Computed values

Ga<sub>2</sub>TeS in R3m, No. 160; HSE06+D3(BJ); cell volume per atom: 25 Å³/atom
Ba<sub>2</sub>TiSnO<sub>6</sub> in Fm-3m, No. 225; GGA-PBEsol; cell volume per atom: 13 Å³/atom
Ga<sub>4</sub>AlP<sub>3</sub>As<sub>2</sub> in R3m, No. 160, under biaxial strain of -1.5% in the (10-10) plane; HSE06; theoretical band gap: 1.9 eV
cadmium gallium sulfide (CdGa<sub>2</sub>S<sub>4</sub>) in P-42m, No. 111; GGA-PBEsol; formation enthalpy: -0.7 eV atom⁻¹
Pd3Ag in Cmmm; GGA-PBEsol; electron-phonon mass enhancement parameter λ: 0.229; electronic MFP λ<sub>e</sub> (T = 300 K): 11.92 nm
Nb2V3Al in R-3m, +1.2% biaxial strain in the (11-20) plane; r²SCAN (remark: without LO-TO splitting); top zone-centre optical mode: 438 cm⁻¹
4H-metallic silver, -1.2% strain applied along the [11-20] axis; MACE-MPA-0 (machine-learned potential); strain energy E<sub>s</sub>: 0.657 meV/atom; uniaxial stress (tension positive): -1.012 GPa
NiCu<sub>3</sub> in Pmmm, No. 47; r2SCAN+rVV10; density of states N(E) averaged over approximately E<sub>F</sub> ± 0.2 eV: 0.503 states/eV per atom; average v<sub>F</sub>: 4.848 10⁵ m/s; ħω_p (directional average): 6.146 eV; direction-averaged resistivity scaling figure of merit (ρ<sub>0λ</sub>): 8.189 10⁻¹⁶ Ω m²; relative total energy (I4/mmm phase taken as zero): -0.79 meV/atom